Computed values

At the PBEsol level, the calcium zinc arsenide Ca3Zn2As4 in C2/m, #12 shows an E_form of -0.9 eV/atom.
At the r2SCAN level, Mg6Zn4CdSi in Cmmm shows an E_form of 0.0 eV/atom.
According to r2SCAN, the Ti-Pt compound Ti8Pt in I4/mmm, #139 has an E_form of -0.2 eV/atom.
According to PBEsol, Mg2Pd5P2 in P4/mmm has an E_form of -0.7 eV/atom.
According to rMS-RPBEl, the Ca-Ga-Pb compound CaGaPb in P6_3/mmc, #194 has an E_form of -0.4 eV/atom.
According to r2SCAN, the Ti-Al compound Ti3Al4 in I4/mmm, #139 has an E_form of -0.2 eV/atom.
At the PET-OMat-S+D3(BJ) (machine-learned potential) level, Cs2TeCl2Br4 in I4/mmm shows an E_form of -1.5 eV/atom.
At the r2SCAN level, the Ru-Ni-Al compound Ru3NiAl4 in Cmmm, #65 shows an E_form of -0.8 eV/atom.
According to r2SCAN, Ni3Pt2Ag in Cm (remark: doubtful: it includes the strain energy of another functional's geometry) has an E_form of 0.1 eV/atom.
At the MACE-MPA-0 (machine-learned potential) level, LiSr4TaNb2O12 in I4/mmm, #139 shows an E_form of -3.0 eV/atom.
At the RPA@r2SCAN level, the Re-Ni compound ReNi4 in I4/m, #87 shows an E_form of 0.0 eV/atom.
According to rMS-RPBEl, Sr3PtAl2InGe2 in Amm2 (remark: doubtful: it includes the strain energy of another functional's geometry) has an E_form of -0.6 eV/atom.